Simulation summary

## ditellurium pentoxide (space group P2_1)
HSE06+D3 results
formation energy: -0.93 eV per atom

## ordered AgAlTe1.5S0.5 (space group C2)
r2SCAN results
formation energy: -0.53 eV per atom

## ScNbP (space group Pnma)
r2SCAN results
formation energy: -1.16 eV per atom

## Ca2ZrO3 (space group Immm)
r2SCAN results
formation energy: -2.90 eV per atom

## YRh3B2 (space group P6/mmm)
r2SCAN results
formation energy: -0.77 eV per atom

## Hg2SnSe4 (space group I-4)
r²SCAN+rVV10 results
formation energy: -0.32 eV per atom

## TaNiB (space group Cmcm)
r2SCAN results
formation energy: -0.64 eV per atom

## Sb4S3 (space group R-3m)
rev-vdW-DF2 results
formation energy: -0.18 eV per atom